Within harmonic transition-state theory on optB88-vdW//rev-vdW-DF2, the elementary step N₂H₄* → NH₂NH* + H* on N(CH₃)₂-covered Mo(110) with 2.7 preadsorbed N(CH₃)₂ per nm² (1.12 nm² cell) (remark: the same calculation in rev-vdW-DF2 missed its lab check on clean surfaces' barriers; any barrier to entering the layer is left out) is found to have a log10 γ (reaction probability per gas-phase collision with the surface, no blocking by the layer, 300 °C) of 0.0. Within harmonic transition-state theory on rev-vdW-DF2, the reaction IrCp(CO)2* → IrCp(CO)* + CO* on Ir(211) precovered with 5.5 H per nm² (1.82 nm² cell) (remark: this method missed its lab check on clean surfaces' barriers; may be too fast, as any rise to the separated fragments isn't counted) is found to have a log10 γ (reaction probability per gas-phase collision with the surface, no blocking by the layer, 300 °C) of 0.0. the reaction AlH3(N(CH3)3)* → AlH2(N(CH3)3)* + H* on Rh(111) precovered with 2.5 Me-amd per nm² (1.57 nm² cell, Me-amd: N,N'-dimethylacetamidinate) was studied in harmonic transition-state theory on rev-vdW-DF2 (remark: this method missed its lab check on clean surfaces' barriers; may be too fast, as any rise to the separated fragments isn't counted), where its log10 γ (reaction probability per gas-phase collision with the surface, no blocking by the layer, 300 °C) equals 0.0. Within harmonic transition-state theory on optB88-vdW//rev-vdW-DF2, the reaction Ru(MeCp)2* → Ru(cyclo[C(CH2)CHCHCHCH])(MeCp)* + H* on Ru(0001) precovered with 7.5 O per nm² (1.59 nm² cell) (remark: the same calculation in rev-vdW-DF2 missed its lab check on clean surfaces' barriers; the barrier may be too high, as the path starts above the reactants' lowest state; any barrier to entering the layer is left out; may be too fast, as any rise to the separated fragments isn't counted) is found to have a log10 γ (reaction probability per gas-phase collision with the surface, no blocking by the layer, 300 °C) of -0.6. Within harmonic transition-state theory on RPBE//rev-vdW-DF2, the decomposition of Al(C₂H₅)₃* to Al(C₂H₅)₂* + C₂H₅* on PF₃-covered Al/Ir-terminated IrAl(110) at 2.9 PF₃/nm² (1.02 nm² cell) (remark: the barrier may be far too high, as the path may not begin at the reactant's lowest pose; the saddle has no imaginary mode on a rigid slab; may be too fast, as any rise to the separated fragments isn't counted) is found to have a log10 γ (reaction probability per gas-phase collision with the surface, no blocking by the layer, 300 °C) of -20.5. the reaction Si₃H₈* → SiH₃SiH₂SiH₂* + H* on Si-terminated CoSi₂(111) precovered with 6.3 CH₂CHCH₂ per nm² (1.12 nm² cell) was studied in harmonic transition-state theory on RPBE//rev-vdW-DF2 (remark: the barrier may be too high, as the path starts above the reactants' lowest state; the surface itself rearranges; the layer rearranges into a higher form than its reference, and a lower one may exist; the search may have missed a lower arrangement of the layer; a lower path may have been missed; only an estimate, as no saddle converged), where its log10 γ (reaction probability per gas-phase collision with the surface, no blocking by the layer, 300 °C) equals -27.0. the reaction Ti(N(CH3)2)3(Cp)* → Ti(cyclo[CCHCHCHCH])(N(CH3)2)3* + H* on Si-terminated C54-TiSi2(111) precovered with 4.4 I per nm² (1.82 nm² cell) was studied in harmonic transition-state theory on RPBE//rev-vdW-DF2 (remark: the layer rearranges into a higher form than its reference, and a lower one may exist; may be too fast, as any rise to the separated fragments isn't counted), where its log10 γ (reaction probability per gas-phase collision with the surface, no blocking by the layer, 300 °C) equals -38.9. ScBr₃* dissociation to ScBr₂* and Br* on the Al/Sc-terminated Al₃Sc(111) surface at a preadsorbed CH₃CH(CH₂)CH₃ coverage of 3.4 nm⁻² (1.16 nm² cell) was studied in harmonic transition-state theory on optB88-vdW//rev-vdW-DF2 (remark: the same calculation in rev-vdW-DF2 missed its lab check on clean surfaces' barriers; the barrier may be too high, as the path starts above the reactants' lowest state; the saddle has no imaginary mode on a rigid slab; the layer rearranges into a higher form than its reference, and a lower one may exist; any barrier to entering the layer is left out; may be too fast, as any rise to the separated fragments isn't counted), where its log10 γ (reaction probability per gas-phase collision with the surface, no blocking by the layer, 300 °C) equals 0.0. Within harmonic transition-state theory on rev-vdW-DF2, the reaction Mo((CH3)3CN)2(N(CH3)2)2* → Mo((CH3)3CN)2(N(CH3)2)* + N(CH3)2* on Si-terminated tetragonal MoSi2(112) precovered with 19.4 Mo per nm² (1.65 nm² cell) (remark: this method missed its lab check on clean surfaces' barriers; no saddle, as the path falls straight to the products; may be too fast, as any rise to the separated fragments isn't counted) is found to have a log10 of the reactive sticking coefficient at 300 °C of 0.0.